DFT results

Within r²SCAN+D3(BJ), C8H8Br4 (space group No. 14) (pressurized to 1.5 GPa) is found to have a distance from carbon to the furthest atom in its first coordination sphere of 1.496 Å and a ΔV/V0 of -8.808 %.